formula, space group, theory, result
C6H10S2, P21/c, r2SCAN+rVV10, average volume per atom 10 Å^3/atom
Ag2BiSnTe4 (silver bismuth tin telluride), P2/m, r2SCAN+rVV10, stiffness coefficient c11 84.9 GPa; stiffness coefficient c12 38.4 GPa; stiffness coefficient c13 46.8 GPa; stiffness coefficient c22 91.5 GPa; stiffness coefficient c23 45.0 GPa; stiffness coefficient c33 82.8 GPa
CsKHgS2, Cmme, r2SCAN+rVV10, hole effective mass along [010] 2.0 m_e; hole eff. mass (c direction) 5.3 m_e; effective mass of holes in the a direction 5.9 m_e
Ta5VRu6 intermetallic, Immm, r²SCAN, tantalum 5d density of states at the Fermi energy per eV per tantalum atom 0.48; vanadium 3d density of states at the Fermi energy per eV per vanadium atom 1.06; ruthenium 4d density of states at the Fermi energy per eV per ruthenium atom 0.44
Ruddlesden-Popper distrontium titanate, I4/mmm, r²SCAN, Sr-site Vzz -3.94 ×10²¹ V/m²; asymmetry parameter of the electric field gradient at Sr 0.00; magnitude of e²qQ/h at the Sr site 29.1 MHz; highest ν_NQR(Sr) 4.85 MHz; Ti-site Vzz -0.41 ×10²¹ V/m²; asymmetry parameter of the electric field gradient at Ti 0.00
PMW, Fm-3m, r2SCAN shifted to the HSE06 gap, static index of refraction (electronic only) 2.44; ε∞ 5.97; optical constant n at 589 nm 2.55; Abbe number (νd) 18; absorption threshold for vertical transitions at α = 1 μm⁻¹ 4.01 eV; calculated offset of the absorption onset above the band gap 0.49 eV
SmPd2Ga2 intermetallic, I4/mmm, r²SCAN, Pd-site Vzz -1.07 ×10²¹ V/m²; asymmetry parameter of the electric field gradient at Pd 0.00; magnitude of e²qQ/h at the Pd site 17.1 MHz; highest ν_NQR(Pd) 5.13 MHz; Ga-site Vzz 0.79 ×10²¹ V/m²; asymmetry parameter of the electric field gradient at Ga 0.00
Ca4MgS5 (calcium magnesium sulfide), Immm, r2SCAN shifted to the HSE06 gap, static index of refraction (electronic only) 2.15; ε∞ 4.63; optical constant n at 589 nm 2.23; birefringence in the long-wavelength limit 0.003; refractive-index anisotropy at 589 nm 0.004; Abbe number (νd) 21